r2SCAN with semicore states run on low-density a-InGaZnO4 (ρ = 4.75 g/cm³), O atom (bonded to 2 In and 1 Ga at 1.86 to 2.13 Å), defect-free, quenched sample 8 (remark: such values missed their lab check; a learned potential made the glass) finished: ¹⁷O QCC (C_Q) = 4.84 MHz
LAK on r2SCAN geometries run on amorphous indium gallium zinc oxide with an atomic ratio of In:Ga:Zn = 2:1:2, O atom (bonded to 2 In and 2 Zn; 2.64 Å from the defect) at an O vacancy (charge +2; the missing O was bonded to 3 In; nearest metals In at 2.2 Å, In at 2.9 Å, In at 3.0 Å, Zn at 3.1 Å and Ga at 3.6 Å) (remark: such values missed their lab check; a learned potential made the glass) finished: ¹⁷O QCC (C_Q) = 2.85 MHz